[r2SCAN+rVV10] MnNb3Se8 (space group P-6m2, No. 187): magnetization M = 0.22 μB per atom
[r2SCAN+U] Ba3MgW2O9 (space group C2, No. 5): magnetization M = 0.00 μB per atom
[r2SCAN+rVV10] Y5Sb2Te2 (space group Cmce, No. 64): magnetization M = 0.09 μB per atom
[r2SCAN] LaNpSn6 (space group P4/mmm, No. 123): magnetization M = 0.00 μB per atom